DFT results

Task: estimate the r²SCAN result for interstitial B near the interface of amorphous SiO2 on amorphous InGaZnO4 (0.6 Å into the amorphous SiO2 from interface 2, bonded to 3 O at charge +3, bonded to 3 O at charge +1) (remark: one site in one model; shallow levels aren't counted; includes a wider rearrangement of the stack; the defect moves or rebonds away from this site).
Answer: stable charge across the gap of amorphous InGaZnO4 3 e

Q: What does TASK give for interstitial F near the interface of amorphous HfO2 on amorphous InGaZnO4 (5.0 Å into the amorphous InGaZnO4 from interface 2, bonded to 1 In + 1 Zn at charge -1) (remark: one site in one model; shallow levels aren't counted)?
A: The stable charge across the gap of amorphous InGaZnO4 is -1 e.